Calculated properties

[r2SCAN] amorphous In-Zn oxide (In:Zn = 1:1), O atom (bonded to 1 In and 2 Zn; 3.00 Å from the defect) at interstitial H (charge -1; as H on metal; nearest metals Zn at 1.6 Å, In at 2.0 Å, Zn at 2.4 Å, Zn at 2.7 Å and Zn at 3.1 Å) (remark: not checked against measurements; a learned potential made the glass; usually not the lowest form at this charge; includes a lasting rearrangement of the glass; without the cell's charged background, about 0.2 eV higher per unit of positive charge; with the core hole its sign may differ): initial-state contribution to the O 1s binding energy shift from the average over O atoms in the defect-free film = -0.45 eV, initial-state O 1s core-level shift (CLS) from the same atom's binding energy in the pristine structure = 0.02 eV
[r2SCAN] amorphous In-Ga-Zn oxide (In:Ga:Zn = 2:3:1), O atom (bonded to 1 In and 2 Ga; 3.55 Å from the defect) at interstitial H (charge +1; as a hydroxyl; nearest metals Ga at 2.4 Å, Ga at 2.5 Å, Ga at 2.9 Å, Ga at 2.9 Å and In at 3.4 Å) (remark: not checked against measurements; a learned potential made the glass; without the cell's charged background, about 0.2 eV higher per unit of positive charge; with the core hole its sign may differ): initial-state contribution to the O 1s binding energy shift from the average over O atoms in the defect-free film = 0.16 eV, initial-state O 1s core-level shift (CLS) from the same atom's binding energy in the pristine structure = 0.10 eV
[r2SCAN] amorphous In-Ga-Zn oxide (In:Ga:Zn = 2:1:2), O atom (bonded to 2 In and 1 Zn; 2.82 Å from the defect) at interstitial H (charge -1; as a hydroxyl; nearest metals In at 2.6 Å, Zn at 2.6 Å, Zn at 2.6 Å, In at 2.7 Å and In at 2.8 Å) (remark: not checked against measurements; a learned potential made the glass; it may ionize in a larger cell; metals trap two of the electrons, and in HSE06 such forms are almost never as stable as charge +1; without the cell's charged background, about 0.2 eV higher per unit of positive charge; with the core hole its sign may differ): initial-state contribution to the O 1s binding energy shift from the average over O atoms in the defect-free film = -0.34 eV, initial-state O 1s core-level shift (CLS) from the same atom's binding energy in the pristine structure = -0.17 eV
[r2SCAN] amorphous-phase In2O3, O atom (bonded to 4 In; 3.28 Å from the defect) at an O vacancy (charge 0; the missing O was bonded to 3 In; nearest metals In at 1.8 Å, In at 2.0 Å, In at 2.6 Å, In at 3.5 Å and In at 3.8 Å) (remark: not checked against measurements; a learned potential made the glass; the structure isn't a minimum in HSE06; with the core hole its sign may differ): initial-state contribution to the O 1s binding energy shift from the average over O atoms in the defect-free film = -0.42 eV, initial-state O 1s core-level shift (CLS) from the same atom's binding energy in the pristine structure = 0.02 eV
[r2SCAN] amorphous In-Ga-Zn oxide (In:Ga:Zn = 4:2:3), O atom (bonded to 1 In, 1 Ga and 2 Zn; 3.21 Å from the defect) at an O vacancy with one H 2.2 Å away (charge -1; as H on metal; the missing O was bonded to 2 In and 2 Ga; the metals nearest to the vacant site are In at 1.5 Å, Zn at 1.7 Å, In at 2.3 Å, Ga at 2.8 Å and Ga at 3.7 Å) (remark: not checked against measurements; a learned potential made the glass; metals trap two of the electrons, and in HSE06 such forms are almost never as stable as charge +1; without the cell's charged background, about 0.2 eV higher per unit of positive charge; with the core hole its sign may differ): initial-state contribution to the O 1s binding energy shift from the average over O atoms in the defect-free film = 0.64 eV, initial-state O 1s core-level shift (CLS) from the same atom's binding energy in the pristine structure = 0.18 eV
[r2SCAN] amorphous In-Ga oxide (In:Ga = 2:1), O atom (bonded to 2 In and 1 Ga; 2.76 Å from the defect) at interstitial H (charge +1; as a hydroxyl; nearest metals Ga at 2.2 Å, Ga at 2.5 Å, In at 2.7 Å, In at 2.8 Å and Ga at 2.8 Å) (remark: not checked against measurements; a learned potential made the glass; without the cell's charged background, about 0.2 eV higher per unit of positive charge; with the core hole its sign may differ): initial-state contribution to the O 1s binding energy shift from the average over O atoms in the defect-free film = -0.53 eV, initial-state O 1s core-level shift (CLS) from the same atom's binding energy in the pristine structure = 0.19 eV
[r2SCAN] amorphous oxide of In and Ga in the atomic ratio 1:1, O atom (bonded to 2 In and 1 Ga; 3.89 Å from the defect) at two interstitial H from a split H2 (charge 0; as one H on metal and a hydroxyl; the metals nearest to either H are In at 1.8 Å, Ga at 2.3 Å, In at 2.7 Å, In at 2.7 Å and In at 2.8 Å) (remark: not checked against measurements; a learned potential made the glass; with the core hole its sign may differ): initial-state contribution to the O 1s binding energy shift from the average over O atoms in the defect-free film = -0.01 eV, initial-state O 1s core-level shift (CLS) from the same atom's binding energy in the pristine structure = -0.02 eV
[r2SCAN] amorphous oxide of Ga and Zn in the atomic ratio 2:1, O atom (bonded to 2 Ga and 1 Zn; 3.47 Å from the defect) at interstitial H (charge -1; as a hydroxyl; nearest metals Ga at 2.5 Å, Zn at 2.5 Å, Ga at 2.5 Å, Ga at 2.7 Å and Ga at 2.8 Å) (remark: not checked against measurements; a learned potential made the glass; metals trap two of the electrons; without the cell's charged background, about 0.2 eV higher per unit of positive charge; with the core hole its sign may differ): initial-state contribution to the O 1s binding energy shift from the average over O atoms in the defect-free film = -0.20 eV, initial-state O 1s core-level shift (CLS) from the same atom's binding energy in the pristine structure = -0.35 eV
[r2SCAN] non-crystalline In–Ga–Zn oxide with [In]:[Ga]:[Zn] = 1:3:6, O atom (bonded to 1 Ga and 3 Zn; 3.70 Å from the defect) at an O vacancy (charge 0; the missing O was bonded to 1 Ga and 3 Zn; nearest metals Zn at 1.5 Å, Ga at 2.2 Å, Zn at 2.4 Å, Zn at 2.6 Å and Ga at 3.1 Å) (remark: not checked against measurements; a learned potential made the glass; it may ionize in a larger cell; with the core hole its sign may differ): initial-state contribution to the O 1s binding energy shift from the average over O atoms in the defect-free film = 0.74 eV, initial-state O 1s core-level shift (CLS) from the same atom's binding energy in the pristine structure = 0.08 eV
[r2SCAN] amorphous InGaZnO4 generated with a cooling rate of 3 K/ps, O atom (bonded to 1 In and 2 Ga; 2.71 Å from the defect) at an O vacancy holding one H (charge -1; as H on metal; the missing O was bonded to 2 In and 1 Zn; nearest metals In at 1.8 Å, In at 1.9 Å, Zn at 2.2 Å, Ga at 3.3 Å and Zn at 3.5 Å) (remark: not checked against measurements; a learned potential made the glass; it may ionize in a larger cell; metals trap two of the electrons, and in HSE06 such forms are almost never as stable as charge +1; without the cell's charged background, about 0.2 eV higher per unit of positive charge; with the core hole its sign may differ): initial-state contribution to the O 1s binding energy shift from the average over O atoms in the defect-free film = -0.43 eV, initial-state O 1s core-level shift (CLS) from the same atom's binding energy in the pristine structure = -0.20 eV
[r2SCAN] amorphous In-Ga-Zn oxide (In:Ga:Zn = 4:1:1), O atom (bonded to 2 In and 1 Zn; 3.73 Å from the defect) at an O vacancy holding two H (charge +2; as one H on metal and a hydroxyl; the missing O was bonded to 4 In; nearest metals In at 2.1 Å, In at 2.3 Å, In at 2.5 Å, In at 2.6 Å and Ga at 3.3 Å) (remark: not checked against measurements; a learned potential made the glass; without the cell's charged background, about 0.2 eV higher per unit of positive charge; with the core hole its sign may differ): initial-state contribution to the O 1s binding energy shift from the average over O atoms in the defect-free film = 0.23 eV, initial-state O 1s core-level shift (CLS) from the same atom's binding energy in the pristine structure = 0.11 eV
[r2SCAN] amorphous oxide of Ga and Zn in the atomic ratio 1:2, O atom (bonded to 1 Ga and 2 Zn; 3.15 Å from the defect) at interstitial H (charge -1; as H on metal; nearest metals Zn at 1.7 Å, Ga at 1.8 Å, Ga at 2.7 Å, Zn at 2.8 Å and Zn at 3.0 Å) (remark: not checked against measurements; a learned potential made the glass; usually not the lowest form at this charge; includes a lasting rearrangement of the glass; without the cell's charged background, about 0.2 eV higher per unit of positive charge; with the core hole its sign may differ): initial-state contribution to the O 1s binding energy shift from the average over O atoms in the defect-free film = -0.21 eV, initial-state O 1s core-level shift (CLS) from the same atom's binding energy in the pristine structure = 0.14 eV